Simulation summary

PET-OMAD-S (machine-learned potential) gives the neutral Yᵢ defect in AgY₄ (I4/m, tetragonal) (25-site supercell, μ_Ag at the Ag-rich limit) a defect formation energy of 2.25 eV.

PBEsol gives the neutral In_Bi defect in Bi₂SnIn₉ (P4/mmm, tetragonal) (24-atom cell, chemical potentials of the pure elements) (remark: doubtful) a defect formation energy of -0.07 eV.

r2SCAN predicts that the neutral Si_Pt defect in PtCoSi (F-43m, cubic) (24-atom cell, chemical potentials of the pure elements) has a defect formation energy of 1.52 eV.

r2SCAN+rVV10 gives the neutral V_Mo defect (site 2 of 2) in Mo₂TiWSe₈ (Pmm2, orthorhombic) (24-atom cell, chemical potentials of the pure elements) a defect formation energy of 5.06 eV.

PBEsol predicts that the neutral Cᵢ defect in NbHfN₂ (P-6m2, hexagonal) (48-atom cell, chemical potentials of the pure elements) has a defect formation energy of 4.91 eV.

HSE06 gives the neutral V_Te defect (site 1 of 2) in BiSc₄Te₂Se (P2/m, monoclinic) (32-atom cell, chemical potentials of the pure elements) (remark: doubtful: it includes the strain energy of another functional's geometry) a defect formation energy of 3.70 eV.

r2SCAN+D3(BJ) gives the neutral V_Sb defect (site 5 of 5) in GaIn₆As₂Sb₅ (Cm, monoclinic) (42-atom cell, chemical potentials of the pure elements) (remark: doubtful) a defect formation energy of 2.30 eV.

LDA gives the neutral V_Y defect in GaNiY (Pnma, orthorhombic) (24-atom cell, chemical potentials of the pure elements) (remark: doubtful: it includes the strain energy of another functional's geometry) a defect formation energy of 3.81 eV.

HSE06 predicts that a neutral Ni interstitial in Pd3NiSe4 (P42/m) (32-atom cell, from the pure elements) (remark: doubtful: it includes the strain energy of another functional's geometry) has a defect formation energy of 1.11 eV.

PBEsol predicts that the neutral V_Ir defect in Cu₃Ir₂Mo₃ (R32, rhombohedral) (32-atom cell, chemical potentials of the pure elements) has a defect formation energy of 3.17 eV.

HSE06 gives the neutral V_Cu defect in CuNi₄Sc (F-43m, cubic) (24-atom cell, chemical potentials of the pure elements) (remark: doubtful: it includes the strain energy of another functional's geometry) a defect formation energy of 1.56 eV.

r2SCAN predicts that the neutral V_Ta defect in Pt₂FeTa (I4/mmm, tetragonal) (36-atom cell, chemical potentials of the pure elements) has a defect formation energy of 2.78 eV.